DFT results

r2SCAN run on SrSc4Al5 (P4/mmm) finished: plasma frequency ωp = 3.05 eV, Fermi velocity vF (rms) = 4.23 ×10⁵ m/s, ρλ = 24.1 ×10⁻¹⁶ Ω m², lowest Drude plasma frequency = 1.06 eV, ωp,max = 3.66 eV, electrical resistivity times electron mean free path (ρ·λ) for transport along the best axis = 16.9 ×10⁻¹⁶ Ω m²
r2SCAN run on MgTiCoRh (F-43m, No. 216) finished: G = 70.0 GPa, tensile modulus = 180 GPa, Poisson's ratio ν = 0.29, density = 7.01 g/cm^3, inverse volume compressibility = 140 GPa, elastic anisotropy index Aᵁ = 0.09
HSE06 run on BiCrSnO6 (P4_2nm, No. 102) finished: calculated band-gap energy = 1.88 eV
r2SCAN+rVV10 run on Cu3SeI (P1, No. 1) finished: main component Vzz of the EFG tensor at Se = 4.88 ×10²¹ V/m², Se-site field-gradient asymmetry parameter = 0.63, main component Vzz of the EFG tensor at I = -32.4 ×10²¹ V/m², I-site field-gradient asymmetry parameter = 0.73, I NQCC (absolute value) = 538 MHz, highest I NQR frequency = 149 MHz